DFT-r2SCAN run on amorphous gallium zinc oxide with an atomic Ga:Zn ratio of 5:1, O atom (neighbours Ga at 1.81 Å (which has 4 O), Ga at 1.89 Å (5 O), Ga at 1.96 Å (5 O); 2.74 Å from the defect) at an O vacancy holding one H (charge +1; as H on metal; the missing O was bonded to 3 Ga; nearest metals Ga at 1.9 Å, Ga at 2.0 Å, Ga at 2.1 Å, Ga at 3.0 Å and Ga at 3.5 Å) (remark: not checked against measurements; a learned potential made the glass; without the cell's charged background, about 0.2 eV higher per unit of positive charge; with the core hole its sign may differ) finished: initial-state O 1s core-level binding energy shift relative to the O average in the defect-free film = -0.35 eV, O 1s BE shift (initial state only, same atom, defective minus pristine) = -0.78 eV
DFT-PBEsol run on PtCoO2 (R-3m), delafossite structure, in shear on (0001) along [01-10], other stresses relaxed finished: true shear stress τ at γ = 21% = 18.5 GPa, true shear stress τ at γ = 24.5% = 21.8 GPa, true shear stress τ at γ = 28% = 25.0 GPa, true shear stress τ at γ = 31.5% = 27.9 GPa, true shear stress τ at γ = 35% = 29.4 GPa, true shear stress τ at γ = 36.8% = 29.0 GPa
r2SCAN+rVV10 run on (101) surface of α-cristobalite SiO2 with 4.9 Q³ silanols/nm², gain peak (mostly the O-H stretch of OH bonded to Si; the higher in wavenumber of 2 such) in the infrared difference spectrum (after less before, reacting groups only, field normal to the surface, 20 cm-1 line width) of the step Zn-O-H* + HfCl4 → Zn-O-HfCl3* + HCl (earlier: ZnMe2 binds at O-H and loses Me as CH4, then H2O replaces the grafted group's Me with OH, releasing CH4), 1.6 nm² cell (remark: such values missed their lab check in r2SCAN+rVV10; the product may have lower forms) finished: harmonic vibrational frequency = 3828 cm⁻¹
RPBE//rev-vdW-DF2 run on SiF4(ads) → SiF3(ads) + F(ads) on the Ir(100) surface (remark: the reactant is unbound in this method, so this means little) finished: transition-state energy relative to the adsorbed reactant = 1.23 eV
DFT-HSE06 run on ceria (cerium(IV) oxide), vacancy on the O sublattice (V_O), net spin 1 μB at charge +1 and 2 μB at charge 0 (remark: from an extrapolated curve; such values missed their lab check) finished: relaxation energy in charge state +1, from the equilibrium geometry of charge state 0 = 0.84 eV, Huang–Rhys factor in charge state +1, starting from the geometry of charge state 0 = 14
DFT-r2SCAN run on an SnS-type monolayer of SnGeTe2 (Ge and Te above, Sn and Te below), relaxed from a polar start (remark: not checked against measurements; another form is lower than the polar one) finished: mean effective charge of a metal cation over its polar off-centre shift = 5.7 e
rev-vdW-DF2 run on Ru(PhEt)(chd) adsorbed on Ru(10-15) precovered with 11.8 H per nm², 1.69 nm² cell, PhEt: ethylbenzene, chd: 1,3-cyclohexadiene (remark: an adsorbate's ring lies on the surface, and has nearly left its metal) finished: d_min(Ru_ads-Ru_surf) = 2.55 Å, shortest adsorbate-to-substrate C–Ru bond distance = 2.15 Å, largest C-C bond length inside the adsorbate = 1.53 Å, length of the longest Ru-C bond within the adsorbed species = 2.53 Å, internal Ru-H bond length of the adsorbate = 1.95 Å
r2SCAN+rVV10 run on H-saturated Si(100)-2×1 (two H per dimer, one on each Si), band of the rock of CH2 bonded to two C (mixed with the rock of CH3 bonded to C; one mode per cell) at the reacting site after the step Si-H* + Ru(EtCp)(dmpd) → Si-Ru(EtCp)* + Hdmpd (dmpd = 2,4-dimethylpentadienyl), 1.2 nm² cell (remark: not checked against measurements; the product may have lower forms) finished: IR intensity per cell from the dynamic dipole normal to the surface = 0.6 km/mol